Calculated properties

Formula & Space group & System & Functional & Remark & Result \\
\hline
wurtzite aluminum nitride & - & yttrium–beryllium complex (Y_{Al}–Be_{Al}), charge -1, atom: Be with 4 N at 1.74 to 2.03 Å, part of the defect & HSE06 ΔSCF on r2SCAN geometries & such values missed their lab check, which had only other elements & Be 1s core-level binding energy shift relative to substitutional Be on the Al site in charge state -1 -0.03 eV \\
4H-silicon carbide & - & hydrogen–beryllium complex (H_{i}–Be_{Si}), 4H polytype, charge -1, on the Si site with 4 C at 1.89 to 1.90 Å, atom: Be with 1 H at 1.57 Å and 3 C at 1.79 to 1.80 Å, part of the defect & r2SCAN ΔSCF & such values missed their lab check, which had only other elements & Be 1s core-level binding energy shift relative to substitutional Be on the Si site in charge state -2 0.97 eV \\
zinc-blende GaAs & F-43m & Be on Ga's site next to interstitial Li, charge 0, atom: Be with 4 As at 2.24 to 2.35 Å and 1 Li at 2.41 Å, part of the defect & PBEsol ΔSCF on r2SCAN geometries & such values missed their lab check, which had only other elements; one k-point can split like atoms by about 0.3 eV; less sure, as charge may have moved towards the hole & Be 1s core-level binding energy shift relative to substitutional Be on the Ga site in charge state -1 0.42 eV \\